Relaxed structures from a DFT study of these cases:
- an O vacancy with added H near the interface of Al2O3 on GaN(0001)
- an O vacancy near the interface of Al2O3 on GaN(0001)

They can include metastable forms and reference structures, such as a clean host or a free molecule. Learned potentials proposed many of the starting structures, and made any amorphous part.

A periodic cell (Al52Ga75H5N75O78, charge -1), relaxed in r2SCAN:
285
Lattice="11.4785 0 0 -0.4415 11.47 0 -0.3313 -0.3754 23.6772" pbc="T T T"
N 7.862 5.492 0.043
N 8.739 2.453 0.119
N 2.525 3.997 0.058
N 10.95 4.776 0.124
N 0.797 10.08 0.053
N 6.538 0.165 0.235
N 0.335 1.681 0.193
N 4.75 6.253 0.178
N 6.966 8.55 0.156
N 3.905 9.354 0.185
N 1.682 7.053 0.254
N 10.041 7.827 0.306
N 9.152 10.893 0.283
Ga 5.158 1.477 0.673
Ga 2.161 2.19 0.691
Ga 7.351 3.735 0.676
Ga 4.307 4.455 0.743
Ga 2.549 10.617 0.743
Ga 10.474 3.002 0.771
Ga 1.227 5.229 0.788
Ga 9.574 5.996 0.803
Ga 6.557 6.744 0.772
Ga 3.482 7.565 0.814
Ga 0.341 8.348 0.837
Ga 5.666 9.819 0.823
Ga 10.965 11.329 0.799
Ga 8.296 0.727 0.853
Ga 8.682 9.086 0.886
N 5.181 1.433 2.668
N 2.108 2.194 2.67
N 10.497 2.963 2.724
N 7.392 3.721 2.68
N 4.302 4.479 2.713
N 1.224 5.252 2.737
N 6.528 6.779 2.735
N 2.538 10.613 2.712
N 10.949 11.367 2.744
N 8.282 0.685 2.782
N 9.608 6.006 2.756
N 3.433 7.554 2.755
N 0.35 8.32 2.773
N 8.718 9.086 2.811
N 5.644 9.847 2.763
Ga 3.427 0.928 3.341
Ga 5.635 3.206 3.334
Ga 6.502 0.176 3.37
Ga 0.35 1.69 3.359
Ga 8.721 2.477 3.375
Ga 2.544 3.966 3.358
Ga 10.939 4.741 3.384
Ga 7.835 5.49 3.364
Ga 4.758 6.262 3.354
Ga 1.669 7.032 3.39
Ga 10.052 7.795 3.39
Ga 6.95 8.561 3.406
Ga 3.865 9.348 3.371
Ga 0.792 10.103 3.401
Ga 9.173 10.878 3.401
N 6.509 0.17 5.32
N 3.416 0.924 5.303
N 0.339 1.681 5.319
N 8.731 2.458 5.332
N 5.636 3.21 5.297
N 2.532 3.969 5.319
N 10.934 4.736 5.338
N 7.839 5.503 5.317
N 4.752 6.276 5.31
N 1.656 7.028 5.338
N 10.051 7.795 5.341
N 6.955 8.576 5.349
N 3.859 9.344 5.323
N 0.775 10.093 5.345
N 9.173 10.871 5.349
Ga 4.308 4.486 5.927
Ga 3.425 7.554 5.949
Ga 8.276 0.67 5.971
Ga 5.177 1.434 5.954
Ga 2.096 2.187 5.976
Ga 10.499 2.952 5.982
Ga 7.397 3.725 5.963
Ga 1.215 5.246 5.986
Ga 9.602 6.009 5.968
Ga 6.522 6.783 5.954
Ga 0.335 8.306 5.985
Ga 8.733 9.079 5.976
Ga 5.624 9.859 5.966
Ga 2.536 10.615 5.974
Ga 10.939 11.373 5.992
N -0.091 -0.112 7.943
N 8.274 0.657 7.924
N 5.162 1.435 7.901
N 2.086 2.181 7.937
N 10.505 2.942 7.941
N 7.401 3.725 7.914
N 4.306 4.495 7.87
N 9.595 6.001 7.917
N 6.531 6.8 7.898
N 3.417 7.559 7.894
N 0.333 8.295 7.935
N 8.745 9.076 7.923
N 5.616 9.873 7.911
N 2.52 10.612 7.92
N 1.204 5.243 7.952
Ga 5.621 3.215 8.518
Ga 2.561 3.966 8.537
Ga 4.757 6.286 8.49
Ga 6.958 8.605 8.526
Ga 3.849 9.347 8.547
Ga 6.494 0.19 8.579
Ga 3.413 0.909 8.589
Ga 0.33 1.653 8.622
Ga 8.728 2.438 8.555
Ga 10.895 4.737 8.591
Ga 7.832 5.516 8.571
Ga 1.668 7.038 8.569
Ga 10.047 7.772 8.581
Ga 0.775 10.067 8.61
Ga 9.176 10.864 8.58
N 5.617 3.23 10.447
N 4.768 6.306 10.407
N 6.461 0.245 10.531
N 3.386 0.895 10.545
N 8.734 2.438 10.493
N 2.592 3.962 10.489
N 7.803 5.522 10.533
N 1.691 7.01 10.539
N 10.041 7.738 10.524
N 6.955 8.658 10.454
N 3.833 9.358 10.481
N 9.19 10.87 10.52
N 0.321 1.619 10.606
N 10.869 4.736 10.568
N 0.778 10.001 10.566
Ga 1.222 5.205 11.017
Ga 7.383 3.705 11.057
Ga 4.365 4.545 11.071
Ga 6.49 6.857 11.086
Ga 3.476 7.57 11.094
Ga 8.744 9.091 11.087
Ga 5.6 9.914 11.101
Ga 8.264 0.653 11.197
Ga 5.11 1.511 11.205
Ga 2.101 2.192 11.159
Ga 10.472 2.92 11.159
Ga 0.319 8.208 11.227
Ga 2.511 10.578 11.224
Ga 9.525 6.016 11.304
Ga -0.536 11.254 11.29
H 8.307 0.583 12.728
O 6.554 7.375 12.844
O 7.321 3.337 12.874
O 4.807 4.788 12.895
O 1.164 5.018 12.852
O 3.866 7.486 12.89
O 9.018 8.923 12.908
O 5.263 10.004 12.901
O 4.688 2 12.986
O 1.851 2.42 12.979
O 10.432 3.017 13.098
O 0.179 7.764 13.071
O -0.321 10.707 13.072
O 2.497 10.752 13.103
O 9.025 6.107 13.159
Al 8.101 7.637 13.692
Al 5.623 3.336 13.762
Al 0.592 3.561 13.784
Al 5.261 8.394 13.838
Al 8.753 2.929 13.904
Al 4.043 6.046 13.925
Al 0.904 6.398 13.941
Al 10.482 9.152 14.045
Al 4.087 10.896 14.04
Al 1.073 10.967 14.312
Al 2.993 2.323 14.368
O 8.704 1.357 14.758
O 2.471 6.211 14.79
O -0.204 5.289 14.88
O 6.946 8.63 14.857
O 5.629 0.44 15.003
O 4.149 3.623 14.976
Al 9.411 5.759 14.956
O 4.228 9.387 15.005
O 3.216 0.697 15.132
O 5.104 6.829 15.062
O 9.605 7.643 15.09
O 0.509 9.397 15.071
O 6.683 2.99 15.222
O 8.973 4.067 15.177
O 9.395 10.277 15.182
O 0.507 0.652 15.281
O 1.467 3.048 15.28
Al 10.199 0.514 15.388
Al 7.075 1.187 15.597
O 7.553 5.995 15.74
Al 7.931 9.674 15.929
Al 6.468 7.366 16.16
Al 7.45 4.261 16.281
H 2.246 10.013 16.31
Al 4.563 0.815 16.508
Al 2.637 6.726 16.533
Al 0.73 2.033 16.625
O 7.306 11.139 16.585
Al 4.293 3.972 16.713
Al 0.038 5.284 16.674
Al 3.765 9.122 16.676
O 10.395 1.625 16.768
O 0.869 6.858 16.806
Al 0.981 9.04 16.775
O 9.851 5.891 16.964
Al 9.604 7.676 17.02
O 7.966 8.339 17.102
O 6.185 1.472 17.212
O 3.83 2.353 17.267
O 5.892 4.518 17.352
O 3.161 5.211 17.414
O 5.326 8.114 17.355
O 10.746 8.973 17.424
O 0.259 3.733 17.486
O 4.068 10.758 17.521
O 8.525 3.872 17.75
Al 9.514 2.469 18.005
Al 7.139 0.368 18.092
O 1.562 1.405 18.138
O 1.562 9.758 18.534
O 8.518 1.184 18.741
Al 9.076 5.395 18.681
Al 3.295 2.289 18.949
O 9.68 7.232 19.012
Al 5.07 7.684 19.03
Al 10.314 9.352 19.103
Al 1.587 -0.062 19.185
Al 5.885 4.633 19.172
Al 0.341 3.512 19.347
O 5.951 10.815 19.309
O -0.595 11.066 19.291
O 10.58 2.246 19.428
O 2.178 3.657 19.429
Al 2.926 5.324 19.354
O 4.649 6.009 19.412
O 8.725 10.142 19.411
Al 4.13 10.637 19.373
O 10.696 4.973 19.461
O 1.628 6.61 19.475
O 3.757 8.797 19.504
O 3.409 0.581 19.624
Al 9.897 0.535 19.68
O 4.83 3.25 19.67
O 7.533 5.204 19.695
Al 1.936 8.411 19.678
Al -0.229 6.68 19.853
O 6.491 8.09 19.945
Al 7.145 9.669 19.861
O 0.085 8.499 20.12
O 1.59 -0.304 21.153
O 0.525 3.621 21.305
O 3.047 5.151 21.31
O 9.353 0.654 21.414
O 6.735 2.066 21.355
O 3.994 10.617 21.356
Al 5.242 2.928 21.537
O 5.808 4.76 21.543
O 2.029 8.612 21.502
O 3.423 2.273 21.57
O 8.955 3.85 21.582
Al 7.599 5.128 21.632
O 10.766 6.313 21.584
O 7.256 9.749 21.641
Al 3.173 0.445 21.676
O 8.019 6.915 21.732
Al 2.24 3.637 21.819
O 4.841 7.626 21.771
O 10.032 9.267 21.787
Al 0.478 9.578 21.779
Al 8.347 2.132 21.91
Al 10.602 4.51 21.912
Al 6.629 8.066 21.885
Al 4.484 5.886 21.989
Al 3.667 8.985 21.995
Al 8.771 10.488 22.134
Al 9.62 7.532 22.157
H -0.02 1.284 22.849
H 6.238 -0.24 22.891
H 1.352 6.711 22.911
N 3.092 0.502 23.66
N 5.264 2.856 23.658

A periodic cell (Al52Ga75H5N75O78, net moment 1 μB), relaxed in r2SCAN:
285
Lattice="11.4785 0 0 -0.4415 11.47 0 -0.3313 -0.3754 23.6772" pbc="T T T"
N 7.847 5.488 0.043
N 0.78 10.071 0.036
N 8.727 2.448 0.118
N 2.516 3.988 0.051
N 10.937 4.773 0.133
N 6.525 0.16 0.234
N 0.322 1.676 0.19
N 4.737 6.251 0.182
N 6.944 8.546 0.153
N 3.888 9.349 0.198
N 1.671 7.047 0.255
N 10.022 7.827 0.305
N 9.139 10.885 0.273
Ga 5.144 1.471 0.67
Ga 2.148 2.184 0.69
Ga 7.339 3.729 0.68
Ga 4.295 4.449 0.745
Ga 2.529 10.613 0.749
Ga 10.462 2.997 0.776
Ga 1.218 5.222 0.791
Ga 9.561 5.993 0.81
Ga 6.544 6.741 0.779
Ga 3.467 7.557 0.827
Ga 0.326 8.341 0.835
Ga 5.653 9.818 0.832
Ga 10.951 11.325 0.794
Ga 8.285 0.722 0.853
Ga 8.664 9.083 0.889
N 5.174 1.433 2.663
N 2.102 2.193 2.666
N 10.491 2.962 2.726
N 7.385 3.721 2.679
N 4.296 4.479 2.712
N 1.219 5.251 2.738
N 6.521 6.779 2.739
N 2.528 10.612 2.712
N 10.942 11.364 2.738
N 8.276 0.684 2.78
N 9.601 6.006 2.759
N 3.426 7.552 2.762
N 0.342 8.319 2.77
N 8.71 9.086 2.811
N 5.637 9.847 2.767
Ga 3.421 0.928 3.341
Ga 5.629 3.206 3.334
Ga 6.496 0.177 3.37
Ga 0.345 1.688 3.357
Ga 8.715 2.477 3.375
Ga 2.539 3.965 3.36
Ga 10.934 4.741 3.387
Ga 7.83 5.489 3.368
Ga 4.753 6.261 3.36
Ga 1.661 7.031 3.394
Ga 10.046 7.795 3.392
Ga 6.944 8.561 3.412
Ga 3.858 9.347 3.376
Ga 0.783 10.102 3.402
Ga 9.167 10.878 3.402
N 6.509 0.174 5.32
N 3.416 0.928 5.303
N 0.339 1.685 5.317
N 8.73 2.462 5.332
N 5.637 3.215 5.297
N 2.533 3.974 5.321
N 10.935 4.741 5.341
N 7.841 5.507 5.321
N 4.753 6.28 5.315
N 1.656 7.032 5.342
N 10.053 7.799 5.343
N 3.859 9.347 5.327
N 0.774 10.095 5.345
N 9.174 10.874 5.349
N 6.957 8.58 5.354
Ga 4.309 4.49 5.929
Ga 11.382 -0.093 5.99
Ga 8.278 0.674 5.969
Ga 5.179 1.44 5.951
Ga 2.097 2.192 5.974
Ga 10.5 2.956 5.98
Ga 7.398 3.729 5.963
Ga 1.217 5.251 5.989
Ga 9.604 6.014 5.971
Ga 6.524 6.787 5.957
Ga 3.425 7.557 5.953
Ga 0.337 8.31 5.989
Ga 8.737 9.083 5.979
Ga 5.626 9.864 5.965
Ga 2.536 10.619 5.972
N -0.083 -0.104 7.944
N 8.283 0.665 7.924
N 5.17 1.445 7.899
N 2.092 2.192 7.937
N 10.511 2.951 7.941
N 7.408 3.733 7.917
N 4.313 4.504 7.875
N 9.604 6.012 7.923
N 6.54 6.808 7.903
N 3.424 7.565 7.902
N 0.342 8.302 7.942
N 8.759 9.083 7.929
N 5.627 9.88 7.913
N 2.526 10.619 7.92
N 1.212 5.254 7.96
Ga 5.628 3.224 8.517
Ga 2.568 3.976 8.538
Ga 4.767 6.294 8.493
Ga 6.971 8.613 8.523
Ga 3.859 9.356 8.54
Ga 6.503 0.201 8.571
Ga 3.421 0.919 8.577
Ga 0.337 1.663 8.616
Ga 8.735 2.446 8.553
Ga 10.904 4.744 8.589
Ga 7.842 5.523 8.569
Ga 1.675 7.048 8.579
Ga 10.061 7.781 8.589
Ga 0.783 10.076 8.608
Ga 9.186 10.874 8.579
N 4.787 6.318 10.416
N 6.473 0.261 10.526
N 3.398 0.909 10.533
N 8.744 2.449 10.495
N 5.627 3.244 10.451
N 2.603 3.976 10.498
N 7.821 5.531 10.536
N 10.066 7.75 10.541
N 6.981 8.67 10.456
N 3.852 9.371 10.477
N 9.208 10.886 10.523
N 0.332 1.634 10.604
N 10.884 4.745 10.57
N 1.704 7.025 10.564
N 0.792 10.015 10.569
Ga 1.232 5.215 11.022
Ga 2.113 2.201 11.143
Ga 7.394 3.716 11.054
Ga 4.377 4.558 11.073
Ga 6.516 6.87 11.08
Ga 3.496 7.587 11.089
Ga 8.771 9.11 11.091
Ga 5.623 9.929 11.075
Ga 8.276 0.665 11.195
Ga 5.119 1.523 11.195
Ga 10.48 2.931 11.154
Ga 2.529 10.594 11.205
Ga 9.544 6.022 11.296
Ga 0.339 8.233 11.251
Ga -0.516 11.274 11.285
H 8.311 0.59 12.727
O 6.615 7.386 12.845
O 7.327 3.359 12.878
O 4.808 4.798 12.913
O 1.159 5.03 12.868
O 3.918 7.521 12.888
O 9.085 8.971 12.919
O 5.318 10.017 12.887
O 4.686 2.01 12.985
O 1.862 2.402 12.974
O 10.443 3.034 13.103
O 0.246 7.851 13.142
O -0.261 10.746 13.081
O 2.541 10.783 13.083
O 9.082 6.141 13.167
Al 8.171 7.677 13.679
Al 5.634 3.342 13.762
Al 0.617 3.537 13.762
Al 5.331 8.409 13.808
Al 8.759 2.955 13.907
Al 4.084 6.086 13.914
Al 0.931 6.419 13.943
Al 4.129 10.89 13.985
Al 10.557 9.242 14.06
Al 1.121 11.112 14.305
Al 3.009 2.33 14.359
O 8.69 1.377 14.753
O 2.511 6.249 14.793
O 6.986 8.653 14.843
O -0.174 5.384 14.934
O 5.584 0.48 14.987
O 4.178 3.582 14.993
Al 9.451 5.781 14.956
O 4.282 9.407 14.995
O 3.135 0.674 15.142
O 5.144 6.856 15.065
O 9.611 7.675 15.12
O 0.479 0.777 15.219
O 6.703 3.006 15.226
O 8.998 4.095 15.179
O 0.598 9.584 15.187
O 9.436 10.322 15.197
O 1.496 3.106 15.273
Al 10.197 0.575 15.375
Al 7.056 1.201 15.583
O 7.594 6.009 15.789
Al 7.967 9.7 15.916
Al 6.519 7.382 16.147
Al 7.469 4.271 16.29
H 2.453 8.716 16.394
Al 4.53 0.822 16.49
Al 2.715 6.614 16.543
Al 0.722 2.093 16.613
O 7.276 11.142 16.555
Al 4.315 3.915 16.729
Al 0.069 5.343 16.715
Al 4.023 9.138 16.681
O 10.386 1.671 16.764
O 0.958 6.947 16.84
Al 0.827 8.938 16.825
O 9.886 5.915 17.016
Al 9.522 7.659 17.036
O 7.924 8.368 17.106
O 6.155 1.459 17.199
O 3.806 2.317 17.278
O 5.896 4.501 17.36
O 3.127 5.1 17.421
O 5.372 8.131 17.362
O 10.64 8.948 17.447
O 0.288 3.779 17.499
O 3.989 10.747 17.467
O 8.53 3.887 17.758
Al 9.497 2.474 18.014
Al 7.132 0.37 18.074
O 1.523 1.394 18.111
O 1.511 9.726 18.4
O 8.502 1.185 18.729
Al 9.062 5.391 18.719
Al 3.283 2.274 18.966
Al 5.042 7.659 19.037
Al 1.541 -0.081 19.134
O 9.636 7.241 19.07
Al 10.234 9.311 19.146
Al 5.876 4.617 19.185
O 5.904 10.806 19.259
O -0.633 11.029 19.278
O 10.568 2.24 19.425
Al 0.325 3.51 19.364
Al 2.912 5.293 19.376
O 4.628 5.988 19.39
O 3.708 8.794 19.384
O 8.667 10.152 19.403
Al 4.097 10.63 19.362
O 2.159 3.627 19.461
O 10.681 4.973 19.48
O 1.61 6.591 19.469
O 3.375 0.549 19.585
Al 9.877 0.527 19.674
O 4.812 3.236 19.665
O 7.516 5.198 19.706
Al 1.909 8.403 19.651
Al -0.246 6.672 19.881
O 6.455 8.093 19.941
Al 7.094 9.678 19.867
O 0.087 8.497 20.096
O 1.576 -0.332 21.111
O 6.724 2.059 21.344
O 0.503 3.617 21.314
O 3.036 5.137 21.308
O 3.969 10.585 21.322
O 9.335 0.649 21.405
O 3.405 2.245 21.547
Al 5.229 2.914 21.547
O 5.786 4.754 21.535
O 2.025 8.605 21.471
O 8.94 3.849 21.585
O 10.753 6.315 21.601
O 7.218 9.754 21.639
Al 3.147 0.422 21.668
Al 7.578 5.123 21.65
O 7.99 6.914 21.731
O 4.805 7.622 21.747
O 10.003 9.256 21.743
Al 2.224 3.618 21.814
Al 0.464 9.567 21.769
Al 8.333 2.129 21.912
Al 10.585 4.506 21.93
Al 6.602 8.065 21.89
Al 4.464 5.878 22.002
Al 3.642 8.977 22.024
Al 8.746 10.483 22.127
Al 9.59 7.526 22.161
H -0.037 1.285 22.846
H 6.232 -0.248 22.89
H 1.343 6.702 22.912
N 3.077 0.489 23.646
N 5.249 2.85 23.649

A periodic cell (Al52Ga75H5N75O78, net moment 1 μB), relaxed in r2SCAN:
285
Lattice="11.4785 0 0 -0.4415 11.47 0 -0.3313 -0.3754 23.6772" pbc="T T T"
N 7.856 5.492 0.033
N 0.787 10.08 0.027
N 8.737 2.451 0.109
N 2.525 3.998 0.053
N 10.95 4.779 0.126
N 6.53 0.166 0.228
N 0.329 1.684 0.185
N 4.745 6.261 0.172
N 6.949 8.552 0.154
N 3.895 9.355 0.193
N 1.677 7.055 0.253
N 10.032 7.835 0.303
N 9.152 10.891 0.276
Ga 5.148 1.476 0.667
Ga 2.151 2.192 0.695
Ga 7.348 3.732 0.678
Ga 4.304 4.46 0.748
Ga 10.47 3.003 0.779
Ga 1.224 5.233 0.8
Ga 9.57 5.999 0.812
Ga 6.551 6.745 0.783
Ga 3.471 7.563 0.831
Ga 0.335 8.35 0.84
Ga 5.658 9.826 0.837
Ga 2.534 10.621 0.751
Ga 10.962 11.334 0.801
Ga 8.291 0.727 0.855
Ga 8.672 9.089 0.894
N 5.172 1.439 2.654
N 2.101 2.199 2.664
N 10.49 2.969 2.724
N 7.383 3.726 2.67
N 4.297 4.485 2.707
N 1.219 5.258 2.74
N 6.521 6.783 2.736
N 2.528 10.617 2.708
N 10.943 11.37 2.739
N 8.276 0.688 2.777
N 9.6 6.012 2.756
N 3.427 7.557 2.762
N 0.342 8.326 2.771
N 8.708 9.09 2.812
N 5.636 9.851 2.767
Ga 3.42 0.933 3.341
Ga 5.628 3.211 3.334
Ga 6.494 0.183 3.372
Ga 0.344 1.694 3.36
Ga 8.713 2.482 3.375
Ga 2.539 3.971 3.363
Ga 10.932 4.746 3.391
Ga 7.828 5.493 3.37
Ga 4.752 6.266 3.366
Ga 1.661 7.038 3.4
Ga 10.045 7.8 3.398
Ga 6.943 8.564 3.417
Ga 3.857 9.352 3.381
Ga 0.783 10.107 3.407
Ga 9.167 10.882 3.405
N 6.503 0.175 5.321
N 3.409 0.929 5.301
N 0.332 1.686 5.318
N 8.722 2.466 5.33
N 5.63 3.22 5.295
N 2.528 3.978 5.323
N 10.927 4.745 5.344
N 7.831 5.51 5.323
N 4.745 6.283 5.32
N 1.649 7.037 5.347
N 10.044 7.803 5.349
N 3.853 9.349 5.331
N 0.767 10.097 5.35
N 6.949 8.581 5.359
N 9.167 10.874 5.351
Ga 5.171 1.444 5.946
Ga 4.303 4.493 5.934
Ga 11.372 -0.091 5.993
Ga 8.274 0.677 5.966
Ga 2.088 2.194 5.972
Ga 10.491 2.958 5.977
Ga 7.39 3.732 5.965
Ga 1.209 5.255 5.99
Ga 9.593 6.018 5.974
Ga 6.514 6.789 5.966
Ga 3.416 7.559 5.959
Ga 0.327 8.312 5.995
Ga 8.726 9.086 5.987
Ga 5.619 9.864 5.969
Ga 2.528 10.622 5.973
N -0.101 -0.105 7.95
N 8.276 0.666 7.922
N 5.157 1.45 7.895
N 2.078 2.191 7.938
N 10.495 2.947 7.94
N 7.393 3.736 7.923
N 4.301 4.507 7.884
N 9.582 6.016 7.928
N 6.519 6.81 7.918
N 3.407 7.566 7.914
N 8.736 9.084 7.943
N 5.613 9.88 7.924
N 2.511 10.618 7.925
N 1.197 5.256 7.966
N 0.325 8.303 7.955
Ga 8.72 2.446 8.549
Ga 5.615 3.225 8.518
Ga 2.552 3.974 8.531
Ga 4.748 6.296 8.504
Ga 6.952 8.611 8.539
Ga 3.841 9.357 8.54
Ga 6.495 0.209 8.55
Ga 3.409 0.919 8.568
Ga 0.321 1.661 8.614
Ga 10.882 4.742 8.576
Ga 7.822 5.525 8.577
Ga 1.659 7.049 8.586
Ga 10.039 7.782 8.595
Ga 0.765 10.079 8.609
Ga 9.17 10.873 8.587
N 4.757 6.32 10.441
N 6.468 0.275 10.501
N 3.39 0.905 10.53
N 8.723 2.446 10.495
N 5.609 3.241 10.462
N 2.586 3.969 10.499
N 6.945 8.664 10.491
N 3.83 9.375 10.49
N 9.185 10.876 10.542
N 0.312 1.622 10.615
N 10.848 4.738 10.554
N 7.788 5.533 10.557
N 1.685 7.022 10.595
N 10.034 7.751 10.556
N 0.771 10.016 10.579
Ga 1.198 5.198 10.991
Ga 5.596 9.964 11.038
Ga 2.098 2.189 11.123
Ga 10.458 2.925 11.142
Ga 7.378 3.71 11.062
Ga 4.356 4.55 11.066
Ga 6.484 6.867 11.104
Ga 3.476 7.596 11.102
Ga 8.738 9.104 11.112
Ga 8.259 0.668 11.195
Ga 5.111 1.514 11.181
Ga 0.308 8.235 11.243
Ga 2.504 10.601 11.201
Ga 9.521 6.014 11.29
Ga -0.541 11.262 11.296
H 8.273 0.595 12.729
O 1.037 4.968 12.825
O 7.315 3.332 12.89
O 4.823 4.78 12.923
O 6.525 7.367 12.913
O 3.976 7.583 12.925
O 5.291 10.168 12.866
O 4.708 1.922 13.013
O 1.875 2.372 12.965
O 8.984 8.946 12.958
O 10.421 2.978 13.11
O 0.165 7.841 13.146
O -0.304 10.675 13.111
O 2.497 10.802 13.086
O 9.039 6.118 13.178
Al 0.6 3.464 13.72
Al 8.11 7.617 13.715
Al 5.313 8.599 13.714
Al 5.634 3.298 13.769
Al 8.749 2.928 13.913
Al 4.102 6.093 13.87
Al 0.85 6.376 13.868
Al 4.074 11.053 13.985
Al 10.499 9.184 14.054
Al 1.094 11.047 14.298
Al 2.99 2.324 14.37
O 2.457 6.207 14.606
O 8.692 1.35 14.776
O -0.205 5.408 14.938
O 6.833 8.607 14.904
O 5.612 0.481 15.05
O 4.18 3.543 14.998
Al 9.446 5.76 14.95
O 4.234 9.463 14.967
O 3.187 0.68 15.148
O 9.539 7.665 15.132
O 0.488 0.727 15.217
O 6.701 2.992 15.244
O 8.983 4.082 15.184
O 0.703 9.516 15.227
O 9.416 10.276 15.232
O 1.476 3.086 15.25
Al 10.201 0.537 15.38
O 4.784 6.639 15.432
Al 7.081 1.199 15.62
O 7.511 5.991 15.729
Al 7.921 9.651 15.933
Al 6.413 7.305 16.197
Al 7.468 4.257 16.298
Al 2.902 6.591 16.271
Al 4.562 0.895 16.521
Al 0.724 2.084 16.599
O 7.256 11.102 16.587
O 10.397 1.671 16.741
Al 4.347 3.967 16.717
Al 0.111 5.373 16.697
Al 4.179 9.274 16.67
O 1.083 6.955 16.75
H 2.914 8.222 16.763
Al 0.781 8.827 16.833
O 9.897 5.915 17.01
Al 9.466 7.632 17.062
O 7.861 8.312 17.118
O 6.198 1.486 17.241
O 3.834 2.376 17.308
O 5.925 4.512 17.389
O 3.195 5.227 17.37
O 5.32 8.123 17.413
O 10.611 8.901 17.438
O 0.304 3.796 17.473
O 4.02 10.807 17.489
O 8.548 3.89 17.76
Al 9.531 2.484 18.002
Al 7.162 0.377 18.104
O 1.532 1.375 18.058
O 1.541 9.674 18.291
O 8.545 1.191 18.724
Al 9.081 5.38 18.733
Al 3.35 2.312 19.013
Al 1.566 -0.087 19.069
O 9.631 7.236 19.074
Al 5.058 7.69 19.123
Al 10.234 9.308 19.141
Al 5.9 4.632 19.218
O -0.607 11.016 19.226
Al 0.36 3.529 19.34
O 5.923 10.815 19.283
O 10.616 2.245 19.403
O 2.192 3.664 19.386
Al 2.917 5.329 19.352
O 4.636 6.01 19.383
O 1.622 6.618 19.43
O 3.71 8.82 19.394
O 8.68 10.161 19.38
Al 4.122 10.655 19.404
O 10.712 4.985 19.462
O 3.383 0.556 19.56
Al 1.916 8.418 19.643
Al 9.923 0.536 19.663
O 4.851 3.242 19.686
O 7.541 5.208 19.713
Al -0.235 6.681 19.877
Al 7.123 9.698 19.89
O 6.501 8.11 19.953
O 0.104 8.508 20.063
O 1.149 11.124 21.066
O 6.75 2.068 21.333
O 0.537 3.641 21.285
O 3.045 5.151 21.288
O 3.971 10.601 21.324
O 9.37 0.654 21.391
O 3.394 2.257 21.505
O 5.802 4.774 21.516
O 2.031 8.607 21.461
Al 5.256 2.922 21.566
O 8.967 3.855 21.573
O 10.771 6.325 21.591
Al 3.135 0.433 21.671
Al 7.6 5.133 21.667
O 8.008 6.925 21.733
O 4.816 7.636 21.715
O 10.021 9.263 21.72
O 7.245 9.77 21.652
Al 2.238 3.64 21.835
Al 0.475 9.575 21.77
Al 8.358 2.136 21.909
Al 10.61 4.511 21.929
Al 6.625 8.077 21.91
Al 4.472 5.888 21.999
Al 3.645 8.986 22.029
Al 8.775 10.497 22.137
Al 9.607 7.533 22.164
H -0.033 1.291 22.841
H 6.241 -0.243 22.885
H 1.348 6.708 22.91
N 3.077 0.499 23.632
N 5.253 2.858 23.628
